Formula & Space group & System & Method & Result \\
\hline
SnGe$_2$STe$_2$ & Cm, No. 8 & +2% strain along the [010] axis, no transverse cell relaxation & GGA-PBE & reciprocal of the direction-averaged inverse hole effective mass 0.180 m0; strain energy 2.564 meV atom⁻¹; uniaxial stress σ (positive in tension) 1.452 GPa \\
MgSiAs2O8 & Amm2 & -2% uniaxial strain along [010] & mBJ & calculated minimum direct energy gap 4.188 eV \\
ordered Ge$_{0.5}$Si$_{0.5}$O$_2$ & Cmmm, No. 65 & +1.5% strain along the [100] axis, no transverse cell relaxation & vdW-DF-C09 & strain energy 3.219 meV atom⁻¹; uniaxial stress σ (positive in tension) 7.713 GPa \\
WPt & Pmma, No. 51 & - & GGA-PBE & average volume per atom 15.5 Å3/atom \\
orthorhombic ReMo3S8 & Imm2 & - & PBE+D3(BJ) & average volume per atom 17.2 Å3/atom \\
orthorhombic Au$_4$CeSi$_2$ & Cmmm & (100) biaxial strain, ε = -1.5% & GGA-PBE & magnetization M 0.10 μB per atom \\
cubic Laves phase HfFe$_2$ & - & in the LuFe$_2$ lattice & r²SCAN & electronic density of states near the Fermi level (within about 0.2 eV) 0.479 states/eV per atom; spin polarization near the Fermi level -3.69 %; maximum local spin moment 2.375 μ_B \\
α-PbF2 & Pnma & -0.5% biaxial strain in the (010) plane & SevenNet-0 (machine-learned potential) & strain energy 0.170 meV atom⁻¹; ⟨σ$_∥$⟩ (tension positive) -0.338 GPa \\